Crystal & System & Functional & Remark & Result \\
\hline
rutile-type F$_2$V & - & rev-vdW-DF2 & has imaginary modes; open d shells are described poorly without a U & minimum F-F distance 2.613 Å; closest F-V contact 2.072 Å; minimum V-V distance 3.272 Å \\
the reaction CoF* → Co* + F* on Co(0001) & - & harmonic transition-state theory on rev-vdW-DF2 & this method missed its lab check on barriers & log10 k$_{fwd}$ (s⁻¹) at 200 °C 5.2; log10 k$_{fwd}$ (s⁻¹) at 300 °C 6.4; log10 k$_{fwd}$ (s⁻¹) at 400 °C 7.3; log10 k$_b$ (s⁻¹ per site, unit coverages) at 300 °C 10.0 \\
free-standing HfO$_2$ slab (parent phase: tetragonal P42/nmc, orientation: (110), cation layers: 8) & hkl in the 3.6 × 3.6 × 5.2 Å cell setting, O → 2 F substitution at a coverage of 2 per 26 Å² on each surface & r2SCAN+rVV10 & not checked against measurements; it may have no barrier to the lower form; only metastable & layer-averaged bond length for cation layer 1 (layer 1 at the face with the higher vacuum level) 2.087 Å; layer-averaged bond length for cation layer 2 (layer 1 at the face with the higher vacuum level) 2.129 Å; layer-averaged bond length for cation layer 3 (layer 1 at the face with the higher vacuum level) 2.121 Å; layer-averaged bond length for cation layer 4 (layer 1 at the face with the higher vacuum level) 2.123 Å; layer-averaged bond length for cation layer 5 (layer 1 at the face with the higher vacuum level) 2.143 Å; layer-averaged bond length for cation layer 6 (layer 1 at the face with the higher vacuum level) 2.144 Å \\
the reaction SiHBr2* → SiHBr* + Br* on Si-terminated hexagonal MoSi2(10-11) & - & optB88-vdW//rev-vdW-DF2 & the same calculation in rev-vdW-DF2 missed its lab check; the surface itself rearranges; an earlier saddle may be higher & forward barrier E$_a$,fwd, referenced to the adsorbed reactant 0.05 eV \\
clean (110) surface of molybdenum & inhibitor layer of thiophene (bound by thiophene → C4H4S*), slab cell with a surface area of 1.54 nm² & optB88-vdW//r2SCAN+rVV10 & r2SCAN+rVV10 missed its lab check on layers' densities and losses; a denser layer of further products may form & θ$_{sat}$, until sites run out or further molecules gain over 2.0 eV less than the first 2.6 molecules per nm² \\
the aqueous equilibrium [Ge(C2O4)(OH)3(H2O)]⁻ ⇌ [Ge(C2O4)(OH)4]²⁻ + H⁺ & ligand, in any protonation state: oxalate & LC-ωPBE-D3(BJ)/SMD//B3LYP-D4 with no outer waters and a literature proton hydration energy & the same calculation in ωB97M-V/SMD missed its lab check; the method's mean absolute error on like measurements is 4.1 log units & −log K$_a$ at 25 °C 8.1 \\
clean (110) surface of NiAl & C atom (bonded to 3 H and C; 4.0 Å above the adsorbate-free surface's top heavy atom) of intact adsorbed iPrOH, surface coverage 1.08 nm⁻² & PBEsol ΔSCF on r2SCAN+rVV10 geometries & its lab check passed, but had no case like this; the hole is probably overscreened in this small cell; a charge-transfer final state, so the main line may lie higher & C 1s core-level binding energy relative to E$_F$ (calibrated against one experimental peak) 285.94 eV \\
(0001)-oriented β-Si$_3$N$_4$ with 6.0 NH$_2$ and 6.0 NH surface species per nm² & gain peak (mostly the C-O stretch of CO bonded to Mo; the higher in wavenumber of 2 such) in the infrared difference spectrum (after less before, reacting groups only, field normal to the surface, 20 cm-1 line width) of the step Mo(CO)6 → Mo(CO)5* + CO, A$_{cell}$ = 1.5 nm² & r2SCAN+rVV10 & not checked against measurements; the product may have lower forms & IR intensity gain per cell, expressed as a single line of equal peak height 100 km/mol \\